Calculated properties

Q: What does optB88-vdW//rev-vdW-DF2 give for the H-transfer step from adsorbed CH3CHNCH3 to the Ru(10-11) surface, CH3CHNCH3* → CH3CNCH3* + H* (remark: the same calculation in rev-vdW-DF2 missed its lab check)?
A: The forward activation barrier from the adsorbed reactant is 0.06 eV and the E_TS − E(gas-phase reactant) is -2.09 eV.

Task: estimate the RPBE//rev-vdW-DF2 result for iodine transfer from adsorbed SiF2I to the Si-terminated (10-11) surface of hexagonal MoSi2 to form adsorbed SiF2 (remark: the surface itself rearranges).
Answer: forward activation barrier from the adsorbed reactant 0.38 eV

Q: What does r²SCAN+rVV10//rev-vdW-DF2 give for the reaction CO2* → CO* + O* on Ir(111) precovered with 9.7 O per nm² (1.03 nm² cell) (remark: the same calculation in rev-vdW-DF2 missed its lab check on clean surfaces' barriers; the layer rearranges into a higher form than its reference, and a lower one may exist; the search may have missed a lower arrangement of the layer)?
A: The forward activation barrier from the adsorbed reactant is 1.77 eV, the reverse barrier height, E_b,rev, from products at infinite separation on the surface is 0.98 eV, the E_TS − E(gas-phase reactant) is 1.47 eV and the change in transition-state energy from the clean surface, with both energies relative to the gas is 1.31 eV.

Q: What does RPBE//rev-vdW-DF2 give for loss of one Cl atom from adsorbed SiClF2 to the surface, forming SiF2* and Cl*, on Si-terminated NiSi2(111)?
A: The forward activation barrier from the adsorbed reactant is 0.98 eV.

Task: estimate the r²SCAN+rVV10//rev-vdW-DF2 result for the reaction SiI2CH2CHCH2* → CH2CHCH2* + SiI2* on Si-terminated PtSi(011) (axes b < a < c) (remark: the same calculation in rev-vdW-DF2 missed its lab check; a lower path, on which other bonds change too, may exist).
Answer: forward activation barrier from the adsorbed reactant 1.51 eV

Task: estimate the rev-vdW-DF2 result for the surface dissociation step Al(C2H5)2Cl* + * → Al(C2H5)2* + Cl* on Al/Rh-terminated RhAl(110) (remark: this method missed its lab check).
Answer: forward activation barrier from the adsorbed reactant 0.24 eV and E_TS − E(gas-phase reactant) -1.56 eV

Task: estimate the RPBE//rev-vdW-DF2 result for the surface dissociation step SiCl2CH2CHCH2* + * → SiClCH2CHCH2* + Cl* on Ni/Si-terminated NiSi(111).
Answer: forward activation barrier from the adsorbed reactant 0.16 eV

Q: What does r²SCAN+rVV10//rev-vdW-DF2 give for the reaction Cu(hfac)(vtms)* → Cu(hfac)* + vtms* on Al-terminated θ-CuAl2(001) (hfac: hexafluoroacetylacetonate, vtms: vinyltrimethylsilane, SiC5H12) (remark: the same calculation in rev-vdW-DF2 missed its lab check; it probably has a faster way to split; only an estimate, as no saddle converged)?
A: The forward activation barrier from the adsorbed reactant is 1.08 eV and the E_TS − E(gas-phase reactant) is -2.47 eV.

Q: What does optB88-vdW//rev-vdW-DF2 give for the reaction MoO2Cl* → MoOCl* + O* on Mo(321) (remark: the same calculation in rev-vdW-DF2 missed its lab check)?
A: The forward activation barrier from the adsorbed reactant is 0.46 eV.

Q: What does RPBE//rev-vdW-DF2 give for the surface dissociation step PF2* + * → PF* + F* on Co/Si-terminated CoSi(100)?
A: The forward activation barrier from the adsorbed reactant is 0.39 eV.

Task: estimate the rev-vdW-DF2 result for the reaction Cu(acac)* → Cu* + acac* on Cu(111) (acac: acetylacetonate) (remark: this method missed its lab check).
Answer: forward activation barrier from the adsorbed reactant 0.67 eV

Q: What does r²SCAN+rVV10//rev-vdW-DF2 give for loss of one H atom from adsorbed SiH2N(CH3)2 to the surface, forming SiHN(CH3)2* and H*, on Si-terminated TaSi2(10-12) (remark: the same calculation in rev-vdW-DF2 missed its lab check)?
A: The forward activation barrier from the adsorbed reactant is 0.46 eV.

Q: What does optB88-vdW//rev-vdW-DF2 give for the surface dissociation step Al(CH3)2Br* + * → Al(CH3)2* + Br* on Al/Sc-terminated Al3Sc(111) (remark: the same calculation in rev-vdW-DF2 missed its lab check; the saddle is mainly another motion than the bond's breaking)?
A: The forward activation barrier from the adsorbed reactant is 0.19 eV and the E_TS − E(gas-phase reactant) is -1.33 eV.

Task: estimate the optB88-vdW//rev-vdW-DF2 result for H loss from cyclo[CH(O)CH2CH2CHCHCH]* to the surface, giving cyclo[CH(O)CH2CHCHCHCH]* + H*, on Rh(111) (remark: the same calculation in rev-vdW-DF2 missed its lab check).
Answer: forward activation barrier from the adsorbed reactant 0.60 eV

Task: estimate the optB88-vdW//rev-vdW-DF2 result for loss of one O atom from adsorbed MoO2Cl2 to the surface, forming MoOCl2* and O*, on Si-terminated Mo3Si(110) (remark: the same calculation in rev-vdW-DF2 missed its lab check; it probably has a faster way to split).
Answer: forward activation barrier from the adsorbed reactant 0.70 eV and E_TS − E(gas-phase reactant) -2.26 eV

Task: estimate the rev-vdW-DF2 result for the reaction SiHCH3* → SiCH3* + H* on Ru/Si-terminated CsCl-type RuSi(110) (remark: this method missed its lab check).
Answer: forward activation barrier from the adsorbed reactant 0.36 eV

Task: estimate the optB88-vdW//rev-vdW-DF2 result for the reaction AlHCl2* → AlCl2* + H* on W(110) (remark: the same calculation in rev-vdW-DF2 missed its lab check; the top lies below the separated reactants or products).
Answer: forward activation barrier from the adsorbed reactant 0.11 eV and E_TS − E(gas-phase reactant) -2.76 eV

Q: What does r²SCAN+rVV10//rev-vdW-DF2 give for the fragmentation of adsorbed CH3CHC(CH)CHCHCH into CHCHCHCCH and CH3CH adspecies on Si-terminated CoSi2(111) (remark: the same calculation in rev-vdW-DF2 missed its lab check)?
A: The forward activation barrier from the adsorbed reactant is 0.86 eV.

Task: estimate the RPBE//rev-vdW-DF2 result for loss of one I atom from adsorbed SiBrI3 to the surface, forming SiBrI2* and I*, on Si-terminated WSi2(112) in the tetragonal phase (remark: an adsorbate has partly split).
Answer: forward activation barrier from the adsorbed reactant 0.03 eV

Q: What does RPBE//rev-vdW-DF2 give for the fragmentation of surface-bound Nb(cyclo[CCHCHCHCH]) into Nb and cyclo[CCHCHCHCH] adsorbates on silicon-terminated NbSi2(10-12) (remark: the surface itself rearranges; a much lower path may exist; DFT didn't follow the whole path; the saddle is mainly another motion than the bond's breaking)?
A: The forward activation barrier from the adsorbed reactant is 2.91 eV.

Q: What does rev-vdW-DF2 give for the surface dissociation step CH3N(CH3)CH2CHN(C)CH3* + * → CH3N(CH2)CH2CHN(C)CH3* + H* on Al/Co-terminated CoAl(110) (remark: this method missed its lab check)?
A: The forward activation barrier from the adsorbed reactant is 0.67 eV.

Q: What does optB88-vdW//rev-vdW-DF2 give for the surface dissociation step CH2NH2* + * → CHNH2* + H* on Al/Ni-terminated NiAl(110) (remark: the same calculation in rev-vdW-DF2 missed its lab check)?
A: The forward activation barrier from the adsorbed reactant is 0.72 eV.

Q: What does r²SCAN+rVV10//rev-vdW-DF2 give for CH3C* → CH2C* + H* on the Sc/Si-terminated ScSi(010) surface (lattice constants c < a < b) (remark: the same calculation in rev-vdW-DF2 missed its lab check)?
A: The forward activation barrier from the adsorbed reactant is 0.92 eV.

Q: What does RPBE//rev-vdW-DF2 give for the decomposition of surface-bound CH to surface-bound carbon and hydrogen atoms on hafnium/nitrogen-terminated HfN(100) (remark: the program warned about an electronic state)?
A: The forward activation barrier from the adsorbed reactant is 1.25 eV.

Task: estimate the r²SCAN+rVV10//rev-vdW-DF2 result for the surface dissociation step CH3NCH* + * → CH2NCH* + H* on Al/Ir-terminated IrAl(110) (remark: the same calculation in rev-vdW-DF2 missed its lab check).
Answer: forward activation barrier from the adsorbed reactant 1.12 eV

Q: What does rev-vdW-DF2 give for surface decomposition of Co(CO)* to Co* + CO* over Co(0001) (remark: this method missed its lab check)?
A: The forward activation barrier from the adsorbed reactant is 0.08 eV.

Q: What does rev-vdW-DF2 give for the reaction CH3N(CH2)CH3* → CH3N(CH)CH3* + H* on Al-terminated Al3Ti(110) (remark: this method missed its lab check)?
A: The forward activation barrier from the adsorbed reactant is 0.97 eV.

Task: estimate the rev-vdW-DF2 result for decomposition of adsorbed CH3CH(CH3)NCH(O)CHNCH(CH3)CH3 to adsorbed CH3CH(CH3)NCHCHO and adsorbed CH3CH(CH3)N on the Ni(111) surface (remark: this method missed its lab check).
Answer: forward activation barrier from the adsorbed reactant 0.54 eV

Q: What does optB88-vdW//rev-vdW-DF2 give for Ta(NH2)Cl2* dissociation to Ta(NH)Cl2* + H* over ε-TaN(10-11) with N termination (remark: the same calculation in rev-vdW-DF2 missed its lab check)?
A: The forward activation barrier from the adsorbed reactant is 1.00 eV.